First-principles data

HSE06 run on Rb2O(11-20) (space group R-3m, no. 166), 8.3 Å slab finished: E_vac − E_VBM = 2.42 eV